Calculated properties

ωB97M-V//r²SCAN+rVV10 with a CCSD(T) cluster correction gives the reaction Ga(CH3)3(g) + H* → Ga(CH3)2* + CH4(g) (exchange with a surface group; the two bonds swap partners) at a surface Sn atom next to Ge on hydrogen-covered germanium (001) 2×1 surface (A = 2.56 nm² per surface cell) (remark: not checked against measurements) an activation barrier from the adsorbed state of 1.02 eV, a transition state energy with respect to the isolated reactants of 0.42 eV, an E_a,rev (from adsorbed products) of 1.84 eV and an overall activation energy, largest rise from any state to a later one, with desorption included of 1.02 eV.
ωB97X-D3(BJ) gives gaseous NbCl5(NHMe2) (name: pentachloro(dimethylamine)niobium) an energy of zero-point vibrations of 2.840 eV.
harmonic transition-state theory on optB88-vdW//rev-vdW-DF2 gives the reaction CH3N(CH)CH* → CH3NCH* + CH* on Al/Ru-terminated RuAl(110) (remark: the same calculation in rev-vdW-DF2 missed its lab check on barriers) a log10 of the forward rate constant in s⁻¹ at 200 °C of 7.8, a log10 of the forward rate constant in s⁻¹ at 300 °C of 8.7, a log10 of the forward rate constant in s⁻¹ at 400 °C of 9.4 and a log10 k_b (s⁻¹ per site, unit coverages) at 300 °C of -1.4.
HSE06 on r²SCAN geometries gives an O atom (bonded to 2 In and 2 Zn at 1.97 to 2.22 Å) in amorphous indium-zinc oxide (5:1 In:Zn) (undefected host, quenched structure no. 4) (remark: such values missed their lab check; a learned potential made the glass) a ¹⁷O C_Q of 3.28 MHz.
DD-r²SCAN gives the N_i defect in HfZrO4 (space group Pc, No. 7) (total magnetic moment 1 μB for q = -2 and 0 μB for q = -3) (remark: one charge is never the lowest (negative U); the same atoms are lower as another defect; the host also self-traps holes; such values missed their lab check) a vertical emission energy for radiative hole capture at charge state -3 of 1.66 eV and a vertical optical ionization energy, hole to the valence band, initial charge state -2 of 4.88 eV.
r²SCAN on HSE06 geometries predicts that Ge on Al's site next to Si on Al's site in wurtzite AlN (space group P63mc) (charge -1, spin 1/2, about Cs symmetry, nucleus: Ge with 2 N at 2.03 Å, part of the defect and with the most spin) (remark: this charge is never the stable one; the isotropic part lacks core polarization) has an a_iso(⁷³Ge) of 34.1 MHz and an anisotropic ⁷³Ge hyperfine coupling constant b (A∥ = a + 2b) of -28.4 MHz.
DFT (r2SCAN) gives an O atom (bonded to 3 In and 1 Ga; 3.48 Å from the defect) at interstitial H (charge -1; as a hydroxyl; nearest metals In at 2.5 Å, In at 2.5 Å, In at 2.6 Å, In at 2.8 Å and Ga at 3.0 Å) in amorphous indium-gallium oxide (1:1 In:Ga) (remark: such values missed their lab check; a learned potential made the glass; metals trap two of the electrons, and in HSE06 such forms are almost never as stable as charge +1; includes a lasting rearrangement of the glass) a ¹⁷O C_Q of 1.83 MHz and an asymmetry η_Q of the quadrupole coupling tensor of 0.67.
ωB97M-V//r²SCAN+rVV10 predicts that the etch reaction InF3(s) + 2 iPrOH(g) → InF(OiPr)2(g) + 2 HF(g) of InF3 in its bulk form (space group R-3c) (remark: only r2SCAN+rVV10 has a lab check's verdict) has an overall energy of reaction per atom etched of 3.97 eV.
hybrid DFT (HSE06) gives the S_O–Cu_i complex in monoclinic HfO2 (space group P2_1/c, No. 14) (charge +2, spin 1/2, on the O site with 3 Hf at a mean 2.08 Å, about C1 symmetry, nucleus: O with 1 Cu at 1.93 Å and 3 Hf at 2.12 to 2.26 Å, 1.93 Å from the atom with the most spin) an isotropic hyperfine interaction with the oxygen-17 nucleus of -38.5 MHz, a ¹⁷O dipolar hyperfine coupling T (A∥ = a_iso + 2T) of -14.6 MHz, a ¹⁷O nuclear quadrupole coupling e²Qq/h of -3.63 MHz, an asymmetry of the EFG tensor of 0.82, a net spin within the atom's Voronoi cell of 0.081 electrons and a s contribution to the site's PAW-sphere spin magnetisation of 0.005 electrons.
rev-vdW-DF2 gives an ordered monolayer of the carboxylic acid C9H18O2 (R-COOH → RCOO* + ½ H2, R = octyl) on clean niobium (110) surface (1-molecule cell, 4.34 molecules/nm²) (remark: a carboxylate has bent over, and binds through its carbon too) a tail gauche bond count of 0 per cell, an average number of molecule–surface bonds of 9 per molecule, an average distance from the adsorbate's O to the surface Nb atoms it is bonded to of 2.31 Å and an average distance from the adsorbate's C to the surface Nb atoms it is bonded to of 2.50 Å.
r²SCAN+rVV10//rev-vdW-DF2 gives the reaction Cu(hfac)(cod)* → Cu(cyclo[CCH2CH2CHCHCH2CH2CH])(hfac)* + H* on Al-terminated θ-CuAl2(001) precovered with 15.9 Al per nm² (1.83 nm² cell, cod: 1,5-cyclooctadiene, hfac: hexafluoroacetylacetonate) (remark: the same calculation in rev-vdW-DF2 missed its lab check on clean surfaces' barriers; the surface itself rearranges) a forward barrier E_a,fwd, referenced to the adsorbed reactant of 1.55 eV and an energy of the activated complex relative to the reactant in the gas phase of -1.53 eV.
optB86b-vdW on r²SCAN geometries gives vacancy-assisted Ir migration in tetragonal Ti2N (space group P4_2/mnm, No. 136) (Ti-site substitutional–vacancy pair, vacancy also on the Ti site) (remark: not checked against measurements) a solute–vacancy binding energy (positive = attractive) of 0.55 eV.
DFT (r2SCAN) predicts that the C_Si–O_C complex in beta-SiC (3C polytype, charge +1, C3v symmetry, local vibrational mode: the highest of 2, mostly of atoms other than the defect's C and O, in a phonon gap) has a maximum single-atom fractional contribution to the kinetic energy of the mode among the 3 carbon atoms 1.57 Å from the defect's carbon atom of 0.28, a mode kinetic energy fraction on the 2nd largest contributor of the 3 C neighbors 1.57 Å from the defect's C of 0.14, a KE_atom/KE_mode for C at 1.57 Å from the defect C (rank 3 of 3 such atoms, largest share first) of 0.10, a proportion of the vibrational mode's kinetic energy localised on the carbon of the defect of 0.05 and a kinetic energy distribution (KED) fraction for one carbon atom in the vicinity of the defect of 0.02.
rev-vdW-DF2 gives a vacancy of Sn beside an adatom of H in free-standing monolayer 1T-SnS2 (remark: not checked against measurements) a charge-neutral formation energy with respect to H2 gas and α-tin of 3.19 eV.
hybrid DFT (HSE06) predicts that the As_Si–Zr_Si complex in alpha-quartz SiO2 (space group P3_221, No. 154) (total magnetic moment 0 μB for q = +1 and 1 μB for q = 0) (remark: one charge is never the lowest (negative U); other motions may carry the capture; one vibration describes it poorly; such barriers missed their lab check, and real ones can be far lower) has a nonradiative electron capture barrier in the Marcus approximation, charge state +1 before capture of 0.04 eV.
TASK predicts that H_i near the SiO2/Si-strained Si0.5Ge0.5(001) interface (on the a-SiO2 side, 5.4 Å from interface 1, bonds: 1 O at charge +1, 1 Si at charge -1) (remark: one site in one model; shallow levels aren't counted; its depth differs with its charge) has a q(E_F = E_VBM), Si0.5Ge0.5 of 1 e and a q(E_F = E_CBM), Si0.5Ge0.5 of -1 e.